intermetallic WCo₂Pt (space group I-4m2)
functional: r2SCAN
bulk modulus B: 254 GPa

yttrium rhodium silicide Y₃Rh₂Si₃ (space group Cmcm)
functional: r2SCAN
ε′(633 nm): 4.3
Im(ε) at 633 nm: 15

intermetallic Zr₃Tc₂Al (space group P4/mmm)
functional: r2SCAN
calculated energy gap: 0.0 eV

intermetallic PrMgGa (space group P-62m)
functional: r2SCAN
volume-normalised absorption cross-section of a small spherical particle in water over 400–700 nm: 16 μm²/μm³
volume-normalised absorption cross-section of a small spherical particle in water over 700–1350 nm: 3.6 μm²/μm³